Compound, Space group, Case, Method, Remark, Result
gaseous [InPh3]2, -, -, PBE0-D3(BJ), -, "shortest In-C distance, centre to ligand 2.149 angstrom; longest indium-carbon distance from centre to ligand 2.832 angstrom; intrinsic atomic orbital charge on the central In 0.83 e; QTAIM charge on the central In 1.30 e; interatomic distance between the two central atoms 3.597 angstrom"
Al(CH3CH(CH2)CH3)3 adsorbed on Al-terminated RuAl(100) precovered with 14.9 Al per nm², -, 1.61 nm² cell, RPBE//rev-vdW-DF2, the same calculation in rev-vdW-DF2 missed its lab check on clean surfaces; an adsorbed state may be short-lived; the layer is metastable, adsorption energy ΔE_ads (exothermic negative) 0.44 eV
isolated neutral B–Cl diatomic system, -, "lowest-energy electronic solution found, vs. two non-interacting atoms", scalar-relativistic PBE0, not checked against measurements, interaction energy at a separation of 0.3 Å 922.3 eV; interaction energy at a separation of 0.35 Å 641.5 eV; interaction energy at a separation of 0.4 Å 458.0 eV; interaction energy at a separation of 0.45 Å 335.9 eV; interaction energy at a separation of 0.5 Å 253.3 eV; interaction energy at a separation of 0.6 Å 155.5 eV
"substrate-free ultrathin HfO2 film (polar orthorhombic Pmn21 parent phase, (011) orientation, 5 cation layers)", -, "indices referred to a 3.4 × 5.1 × 3.8 Å cell, 1 F⁻ adsorbed on the positive surface and as many F substituting for O on the negative surface per 43 Å² cell", r²SCAN on r²SCAN+rVV10 geometries, not checked against measurements; includes the effect of the field from its faces' net charge; it may have no barrier to the lower form; only metastable, "area-normalized excess energy ΔE/2A (average of both faces, relative to the crystal and free HF and H2O at 0 K) 0.830 J/m^2; relative energy (references: monoclinic P21/c bulk, free HF and free H2O, 0 K) 350.2 meV per cation"
gas-phase reaction GeHEt3 → GeHEt2 + Et, -, -, a collision-limit estimate on CCSD(T)//PBE0-D3(BJ), not checked against measurements, log10 of an upper bound on the high-pressure rate constant in s⁻¹ at 200 °C -14.9; log10 of an upper bound on the high-pressure rate constant in s⁻¹ at 300 °C -8.7; log10 of an upper bound on the high-pressure rate constant in s⁻¹ at 400 °C -4.4
bare Cu(100) surface, -, "HfCl4 adsorbed on a full inhibitor layer of aniline (bound by aniline → C6H6N* + ½ H2; 3.9 per nm²), less one molecule per cell,, A = 1.01 nm², P = 10 Pa", transition-state theory on rev-vdW-DF2//r²SCAN+rVV10, "not checked against measurements; the inhibitors move aside, over an unknown barrier; with estimated vibrations", "log10 θeq of the intact molecule at 250 °C, neglecting reactions 0.0"
amorphous In-Ga-Zn oxide (In:Ga:Zn = 1:3:2), -, "O atom (of a hydroxyl; neighbours Ga at 1.91 Å (which has 5 O), Zn at 2.38 Å (5 O), In at 2.44 Å (4 O); H at 0.988 Å; 0.99 Å from the defect) at interstitial H (charge -1; as a hydroxyl; nearest metals Ga at 2.4 Å, Ga at 2.5 Å, Zn at 2.6 Å, Zn at 2.7 Å and In at 2.8 Å)", DFT (r2SCAN), "not checked against measurements; a learned potential made the glass; metals trap two of the electrons, and in HSE06 such forms are almost never as stable as charge +1; without the cell's charged background, about 0.2 eV higher per unit of positive charge; with the core hole its sign may differ", initial-state O 1s core-level shift (CLS) from the mean O binding energy in the defect-free film -0.53 eV; initial-state O 1s core-level binding energy shift relative to the same atom in the defect-free structure -0.47 eV
an extra La atom in fluorosilicate glass (SiOF) with 7% F, -, "charge +3, Fermi level at mid-gap, mean over cells' lowest sites", DD-PBE0 on r²SCAN geometries, not checked against measurements; the glass is a bond-switching model, solution energy relative to an isolated La atom -5.43 eV
the gas-phase ion-pair formation e⁻ + La(vinyl)Cl2 → La(vinyl)Cl⁺ + Cl⁻ + e⁻, -, -, B2GP-PLYP-D3(BJ)//ωB97X-D3(BJ), not checked against measurements, thermochemical onset at 0 K 7.24 eV
In-Ga-O in the amorphous phase (In:Ga at. ratio 1:2), -, "O atom (bonded to 1 In and 2 Ga at 1.90 to 2.15 Å), no defects, quench #2", DFT (r2SCAN), such values missed their lab check; a learned potential made the glass, ¹⁷O QCC (C_Q) 3.23 MHz; EFG asymmetry parameter η 0.48
4H-carborundum, No. 186, "Mo(Si), Si_k site, net magnetic moment 1 μB when the charge is +1 and 2 μB when it is 0", hybrid DFT (HSE06), "from an extrapolated curve; such barriers missed their lab check, and real ones can be far lower", "classical hole trapping barrier from configuration-coordinate potential energy curves, defect charge 0 before capture 0.55 eV"
Al(CH3CH(CH2)CH3)Cl2 adspecies on the (110) surface of Al/Co-terminated CoAl, -, -, rev-vdW-DF2, "this method missed its lab check on binding energies; some starts fell apart, so it may be short-lived", "ΔG_ads (harmonic approximation, 200 °C, 10 Pa) -0.66 eV; ΔG_ads (harmonic approximation, 300 °C, 10 Pa) -0.38 eV; ΔG_ads (harmonic approximation, 400 °C, 10 Pa) -0.10 eV"
CoSi (cobalt monosilicide), No. 198, N(Si), DFT (r2SCAN), not checked against measurements, "E_f − E_f,min for N sites, Co-rich limit bounded by zero native defect formation energy 0.00 eV; E_f − E_f,min for N sites, Si-rich limit bounded by zero native defect formation energy 2.01 eV; formation energy relative to the most stable N site, at the midpoint of the chemical potential range 0.43 eV"
otherwise clean Ge(001)-2×1 with its in-plane lattice constant strained by −3.0%, -, "reaction BH2* → BH* + H* (decomposition of an adsorbed fragment; the group's H moves to a surface Ge atom that is two bonds from its site, and its B atom bonds to a surface Ge atom that is bonded to its site) at the two atoms of one dimer (Ge-BH2 and Ge-H), surface supercell of 2.41 nm²", r²SCAN+rVV10, the surface rearranged as it relaxed, zero-point correction to the activation barrier -0.11 eV; ZPE(final state) − ZPE(initial state) -0.05 eV
reactant complex of the gas-phase reaction HfCpCl3 + HOSiH2OSiH2OH → Hf(OSiH2OSiH2OH)CpCl2 + HCl, -, singlet; second reactant: a molecular model of a pair of neighbouring silanols; surface modeled: silica, r²SCAN-D4//ωB97X-D3(BJ), not checked against measurements, ΔH_298 with respect to the isolated reactants -81.8 kJ mol⁻¹
t-phase Hf0.5Zr0.5O2 (P42/nmc) with 6.25% La (cation-site basis) and 1.56% compensating O vacancies (O-site basis), -, "lattice-matched to the polar phase's (111) plane under +3% biaxial strain, own minimum-energy orientation, cation disorder from a single Hf15Zr15La2O63 SQS", r²SCAN+rVV10, "this method missed its lab check; the tetragonal cell is distorted, and is tetragonal only on average", energy above the polar Pca2_1 film 5.5 meV per formula unit